First-principles data

BrCdCl5IrRb [P1] by HISS => shear modulus (Hill average) 7.33 GPa, Young's modulus (Hill average) 19.39 GPa, highest zone-centre vibration of the computed cell 329.9 cm⁻¹, energy of mixing from RbCdIrCl6 and RbCdIrBr6 in the P312 structure 0.128 meV/atom, Poisson's ratio (Hill average) 0.322, longitudinal speed of sound in a polycrystal 2.673 km/s
Cd3HgSTe3 [Pm] by DFT-PBEsol => shear modulus (Hill average) 13.60 GPa, Young's modulus (Hill average) 37.01 GPa, Poisson's ratio (Hill average) 0.361, longitudinal speed of sound in a polycrystal 3.164 km/s, transverse speed of sound in a polycrystal 1.476 km/s, elastic Debye temperature 156.4 K
Sc4InGaC2 [P-6m2] by SevenNet-l3i5 (machine-learned potential) => shear modulus (Hill average) 46.16 GPa, Young's modulus (Hill average) 117.2 GPa, elastic constant C11 152.2 GPa, elastic constant C12 54.19 GPa, elastic constant C13 58.41 GPa, elastic constant C33 120.9 GPa
AsC2SbTi4 [P-6m2] by PET-OMat-S (machine-learned potential) => shear modulus (Hill average) 77.33 GPa, Young's modulus (Hill average) 197.2 GPa, elastic constant C11 231.1 GPa, elastic constant C12 100.4 GPa, elastic constant C13 105.4 GPa, elastic constant C33 230.2 GPa
half-Heusler IrSnTa by DFT-PBEsol => shear modulus (Hill average) 80.36 GPa, Young's modulus (Hill average) 212.6 GPa, elastic constant C11 295.2 GPa, elastic constant C12 151.9 GPa, elastic constant C44 86.71 GPa
PTO (PbTiO3) [P2_1/m] by DFT-PBEsol => shear modulus (Hill average) 32.42 GPa, Young's modulus (Hill average) 79.61 GPa, Poisson's ratio (Hill average) 0.228, longitudinal speed of sound in a polycrystal 3.723 km/s, transverse speed of sound in a polycrystal 2.211 km/s; vs measured: PbTiO3 (P4mm): Young's modulus 81 GPa (298 K); PbTiO3 (perovskite, P4mm): Poisson's ratio 0.2 (ceramic, approximate)
Ir2Ni2GeSi [P4mm] by PET-OMat-S (machine-learned potential) => shear modulus (Hill average) 68.20 GPa, Young's modulus (Hill average) 185.0 GPa, elastic constant C11 259.2 GPa, elastic constant C12 185.3 GPa, elastic constant C13 176.3 GPa, elastic constant C33 355.9 GPa
Ba2MnO3 [Immm] by PET-OMat-S (machine-learned potential) => shear modulus (Hill average) 34.95 GPa, Young's modulus (Hill average) 86.75 GPa, Poisson's ratio (Hill average) 0.241, longitudinal speed of sound in a polycrystal 4.211 km/s, transverse speed of sound in a polycrystal 2.460 km/s, elastic Debye temperature 309.4 K
AlInP2 [Pmm2] by DFT-r2SCAN => shear modulus (Hill average) 42.17 GPa, Young's modulus (Hill average) 107.5 GPa, Poisson's ratio (Hill average) 0.275, Vickers hardness (empirical estimate) 6.368 GPa, longitudinal speed of sound in a polycrystal 6.065 km/s
Mn3Pb [Cmcm] by SevenNet-0 (machine-learned potential) => shear modulus (Hill average) 37.30 GPa, Young's modulus (Hill average) 94.16 GPa, Poisson's ratio (Hill average) 0.262, longitudinal speed of sound in a polycrystal 3.554 km/s, transverse speed of sound in a polycrystal 2.018 km/s, elastic Debye temperature 260.5 K
FrGaS2 [C2/c] by PET-MAD-S 1.6+D3(BJ) (machine-learned potential) => shear modulus (Hill average) 8.78 GPa, Young's modulus (Hill average) 22.83 GPa, Poisson's ratio (Hill average) 0.300, longitudinal speed of sound in a polycrystal 2.585 km/s, transverse speed of sound in a polycrystal 1.382 km/s, elastic Debye temperature 144.4 K
Ca2O5Zn3 [R-3m] by DFT-PBEsol => shear modulus (Hill average) 49.72 GPa, Young's modulus (Hill average) 134.4 GPa, elastic constant C11 236.8 GPa, elastic constant C12 128.4 GPa, elastic constant C13 96.38 GPa
Pd3Pt4Si [I4/mmm] by SevenNet-0 (machine-learned potential) => shear modulus (Hill average) 26.31 GPa, Young's modulus (Hill average) 75.52 GPa, elastic constant C11 214.7 GPa, elastic constant C12 201.3 GPa, elastic constant C13 176.6 GPa, elastic constant C33 212.3 GPa
Al4As2PSb [I-4] by GFN1-xTB (tight binding) => shear modulus (Hill average) 27.60 GPa, Young's modulus (Hill average) 73.18 GPa, elastic constant C11 94.57 GPa, elastic constant C12 58.73 GPa, elastic constant C13 58.12 GPa, elastic constant C33 91.56 GPa
V5Ni [Cmmm] by SevenNet-l3i5 (machine-learned potential) => shear modulus (Hill average) 45.64 GPa, Young's modulus (Hill average) 126.7 GPa, Poisson's ratio (Hill average) 0.388, longitudinal speed of sound in a polycrystal 6.151 km/s, transverse speed of sound in a polycrystal 2.628 km/s, elastic Debye temperature 374.9 K
AlCdSSb [R3m] by DFT-PBEsol => shear modulus (Hill average) 23.55 GPa, Young's modulus (Hill average) 61.76 GPa, elastic constant C11 91.49 GPa, elastic constant C12 37.00 GPa, elastic constant C13 33.30 GPa
CaO8Sn3Sr [Cm] by rigid-ion Morse (force field) => shear modulus (Hill average) 43.45 GPa, Young's modulus (Hill average) 114.5 GPa, highest zone-centre vibration of the computed cell 751.4 cm⁻¹, energy of mixing from Ca2Sn3O8 and Sr2Sn3O8 in the C2/m structure 7.805 meV/atom, Poisson's ratio (Hill average) 0.317, longitudinal speed of sound in a polycrystal 5.493 km/s
HgMnSeTe [Cm] by DFT-PBEsol => shear modulus (Hill average) 11.64 GPa, Young's modulus (Hill average) 32.12 GPa, largest spin moment on one atom 4.189 μB, Poisson's ratio (Hill average) 0.379, longitudinal speed of sound in a polycrystal 2.990 km/s, transverse speed of sound in a polycrystal 1.320 km/s
Cd2I6Mn [P-31m] by rVV10 => shear modulus (Hill average) 9.21 GPa, Young's modulus (Hill average) 24.11 GPa, elastic constant C11 44.00 GPa, elastic constant C12 18.14 GPa, elastic constant C13 11.47 GPa, elastic constant C33 27.03 GPa
Rh4Ta3V [I4/mmm] by PET-OMat-S (machine-learned potential) => shear modulus (Hill average) 78.52 GPa, Young's modulus (Hill average) 210.6 GPa, highest zone-centre vibration of the computed cell 216.3 cm⁻¹, energy of mixing from VRh and TaRh in the P4/mmm structure 10.96 meV/atom, Poisson's ratio (Hill average) 0.341, longitudinal speed of sound in a polycrystal 4.906 km/s
CaInAl [P-62m] by PET-OMat-S (machine-learned potential) => shear modulus (Hill average) 20.62 GPa, Young's modulus (Hill average) 53.14 GPa, elastic constant C11 69.26 GPa, elastic constant C12 21.17 GPa, elastic constant C13 36.76 GPa, elastic constant C33 49.36 GPa
AgAuBr4 [C2/c] by rVV10 => shear modulus (Hill average) 7.62 GPa, Young's modulus (Hill average) 20.67 GPa, highest zone-centre vibration of the computed cell 219.2 cm⁻¹, Poisson's ratio (Hill average) 0.357
Al4CuIr2 [R-3m] by PET-OMAD-S (machine-learned potential) => shear modulus (Hill average) 51.93 GPa, Young's modulus (Hill average) 140.3 GPa, elastic constant C11 262.1 GPa, elastic constant C12 126.3 GPa, elastic constant C13 102.0 GPa, elastic constant C33 236.0 GPa
As5B2Ga2In [R3m] by PET-MAD-S 1.6 (machine-learned potential) => shear modulus (Hill average) 49.62 GPa, Young's modulus (Hill average) 122.4 GPa, elastic constant C11 133.6 GPa, elastic constant C12 39.68 GPa, elastic constant C13 39.74 GPa, elastic constant C33 193.3 GPa